DFT results

With ωB97M-V//ωB97X-D3(BJ), we obtain for the gas-phase dissociation GeF2(NH2) → GeF2 + NH2 (remark: not checked against measurements) an energy required to break the bond at T = 0 K of 1.28 eV.